At the r²SCAN level, tetragonal Hf2Ni7Si5 (space group I4/mmm, No. 139) shows a density of 8.61 g/cc, a decomposition energy (negative if stable) of 46 meV per atom, a cohesion energy of 5.56 eV/atom and a DOS at the Fermi level of 0.53 per eV per atom.